ωB97M-V/SMD//B3LYP-D4 with no outer waters predicts that [Pd(CH3N5)(OH)(H2O)2]⁺(aq) (square planar, singlet, ligand bound by 1 ring N, protonated at ring N; ligand, in any protonation state: 5-aminotetrazolate) has a WBI between Pd and the donor N atom in the ligand ring of 0.43, a Pd–OH Wiberg bond index of 0.53, a smallest Wiberg bond order among the Pd–OH2 bonds of 0.24 and a highest Wiberg bond index (WBI) between Pd and a coordinated water molecule of 0.25.